{"compound": "AlN(10-10), with one OH on each top Al and one H on each top N, after adsorbing 8.6 HF per nm²", "system": "removal of one surface atom as NH3(g), 0.93 nm² cell", "method": "rev-vdW-DF2//r²SCAN+rVV10", "remark": "not checked against measurements; a rebuilt layer, which a real surface needn't reach; an upper bound; the starting surface has a lower form", "energy required for removal at the least strongly held site found, any ligands being taken from the surface [eV]": 0.45}
{"compound": "gas-phase reaction Zr(NMe2)3(NiPr2) → Zr(NHiPr)(NMe2)3 + propene", "method": "transition-state theory on ωB97M(2)//PBE0-D3(BJ)", "remark": "not checked against measurements", "lg(k∞/s⁻¹) at T = 200 °C": -18.1, "lg(k∞/s⁻¹) at T = 300 °C": -12.7, "lg(k∞/s⁻¹) at T = 400 °C": -8.8}
{"compound": "hexafluorobutadiene adsorbed on bare cubic TaN(100), distorted", "system": "coverage 0.65 per nm², reacted: split into C4F2 (on N and Ta) and 4 × F (on Ta), 4 C-F bonds opened", "method": "r²SCAN+rVV10", "remark": "this method missed its lab check; the thin slab distorts; the surface is metastable, as it has a lower form; other products may be lower", "reaction energy for chemisorption from the gas, with reaction at the surface (negative = exothermic) [eV]": -9.82}
{"compound": "gas-phase DEA reaction WH2Cl4 + e⁻ → WH2Cl3⁻ + Cl", "method": "PBE0-D3(BJ)//ωB97X-D3(BJ)", "remark": "not checked against measurements", "minimum energy thermochemically required for the reaction at 0 K [eV]": 0.52}
{"compound": "hfac ligand transfer from BHOC(CF3)(CHC(CF3)(O))* to the Ir(211) surface to give BH*", "system": "hfac: hexafluoroacetylacetonate", "method": "harmonic transition-state theory on optB88-vdW//rev-vdW-DF2", "remark": "the same calculation in rev-vdW-DF2 missed its lab check on barriers", "log₁₀ of the forward rate constant kf (s⁻¹) at 200 °C": 3.0, "log₁₀ of the forward rate constant kf (s⁻¹) at 300 °C": 4.8, "log₁₀ of the forward rate constant kf (s⁻¹) at 400 °C": 6.1, "base-10 logarithm of the per-site reverse rate constant in s⁻¹ at 300 °C and unit coverages": 2.3}
{"compound": "amorphous In-Ga-Zn oxide (In:Ga:Zn = 5:1:6)", "system": "H atom (neighbours Zn at 1.74 Å (which has 4 O); nearest O at 2.26 and 2.46 Å) at interstitial H (charge 0; as H on metal; nearest metals Zn at 1.7 Å, In at 2.5 Å, Zn at 3.1 Å, In at 3.1 Å and In at 3.3 Å)", "method": "r²SCAN", "remark": "a learned potential made the glass; the structure isn't a minimum in HSE06; this form is never the stable one in HSE06", "isotropic part of the ¹H hyperfine tensor [MHz]": 811, "smallest-magnitude eigenvalue of the ¹H hyperfine matrix [MHz]": 808, "middle eigenvalue of the ¹H hyperfine matrix (ordered by magnitude) [MHz]": 810, "largest-magnitude principal value of the ¹H hyperfine tensor [MHz]": 814}
{"compound": "gas-phase reaction TaI3 → TaI2 + I", "method": "ωB97M(2)//PBE0-D3(BJ)", "remark": "a ground state's spin is unsure", "bond dissociation enthalpy at 298 K [kJ/mol]": 321.1}
{"compound": "Fe(CO)4 + I⁺ + 2e⁻ channel in the electron ionization of gas-phase FeI(CO)4", "method": "r²SCAN-D4//ωB97X-D3(BJ)", "remark": "not checked against measurements; includes a large, rough spin-orbit shift; a ground state's spin is unsure", "minimum energy thermochemically required for the reaction at 0 K [eV]": 12.57}
{"compound": "hydroxylated alpha-Al2O3 (0001) carrying 15.3 × 10¹⁴ bridging OH/cm²", "system": "band of the symmetric Mo-F stretch of F bonded to Mo (mixed with the bend of OH bonded to two Al; one mode per cell) at the reacting site after the step O-MoF5* + H2O → O-MoF4(OH)* + HF (earlier: MoF6 binds at O-H and loses F as HF), slab model with a cell area of 1.4 nm²", "method": "GGA-PBEsol", "remark": "not checked against measurements; the product may have lower forms; less sure, as it couples to atoms that were held; rough, from few k-points", "in-plane infrared intensity Ix + Iy per cell [km/mol]": 130}
{"compound": "O-vacancy defect in a-In-Ga-Zn-O of metal composition In:Ga:Zn = 3:1:1 (atomic)", "system": "structure 8, 168 atoms per cell, EF = EC, μ = ½E(O2)", "method": "r²SCAN", "remark": "a learned potential made the glass; not checked against measurements", "combined formation (lowest) and long-range migration energy, E_f + Eb, in the +2 charge state [eV]": 2.59}
{"compound": "Mo3Al", "space_group": "Pm-3n", "system": "interstitial Cl, under 1 bar of Cl2, if no compound forms", "method": "RPBE on rescaled r²SCAN geometries", "remark": "not checked against measurements", "log₁₀ ceq (dissolved Cl atoms per host atom, T = 100 °C)": -92.3, "log₁₀ ceq (dissolved Cl atoms per host atom, T = 400 °C)": -53.4, "log₁₀ ceq (dissolved Cl atoms per host atom, T = 800 °C)": -35.2}
{"compound": "a rearranged form of amorphous InGaZnO4 with OH, after adsorbing 5.2 HF per nm²", "system": "1.16 nm² cell", "method": "RPBE//r²SCAN+rVV10", "remark": "a rebuilt layer, which a real surface needn't reach; one patch of a glass that a learned potential made", "shift of the vacuum level from the unmodified surface, relative to the potential deep in the slab [eV]": 0.80}
{"compound": "O-vacancy defect in a-In-Ga-Zn-O of metal composition In:Ga:Zn = 2:1:1 (atomic)", "system": "Fermi energy at EC, chemical potential set by ½O2", "method": "HSE06 (relaxed in HSE06)", "remark": "a learned potential made the glass; not checked against measurements; some of its traps are shallow in r2SCAN, and may ionise in a larger cell", "standard deviation of the defect formation energy across sites (q = 0) [eV]": 0.40}
{"compound": "InGaZnO4 (R3m) with Si on 11.1% of the In sites (1.4×10²¹ cm⁻³)", "system": "crystal with Ga and Zn in separate layers, periodic array of neutral dopants, at the undoped r2SCAN lattice, no spin-orbit coupling", "method": "r²SCAN", "remark": "not checked against measurements", "Fermi level position above the conduction band edge of the undoped host in the rigid-band approximation (RBA) at the same electron count [eV]": 1.338, "DOS at the Fermi level in the rigid-band approximation (undoped host, same electron density) [per eV per cm³]": 2.1e+21}
{"compound": "isolated slab with 12 metal-atom layers built from bulk ferroelectric Pca21 ZrO2 in the (011) orientation", "system": "polarization along c, per 38 Å² cell: 3 H2O on each side, 1 H⁺ removed from the positive side and added to the negative side", "method": "r²SCAN+rVV10", "remark": "not checked against measurements", "relative change in interlayer spacing from the bulk value for cation layers 7 and 8 (layer 1 at the positive face of the polarisation) [%]": -0.1, "relative change in interlayer spacing from the bulk value for cation layers 8 and 9 (layer 1 at the positive face of the polarisation) [%]": 0.1, "relative change in interlayer spacing from the bulk value for cation layers 9 and 10 (layer 1 at the positive face of the polarisation) [%]": -0.1, "relative change in interlayer spacing from the bulk value for cation layers 10 and 11 (layer 1 at the positive face of the polarisation) [%]": 0.8, "relative change in interlayer spacing from the bulk value for cation layers 11 and 12 (layer 1 at the positive face of the polarisation) [%]": -4.1}
{"compound": "polar Pca2₁ HfO2 with cation-site Al and anion-site F fractions of 3.12% and 1.56% respectively", "system": "zero external stress, random alloy modelled by one Hf31AlO63F SQS", "method": "LDA", "remark": "not checked against measurements", "a lattice parameter [Å]": 5.183, "unit-cell parameter b [Å]": 4.967, "c lattice parameter [Å]": 4.995}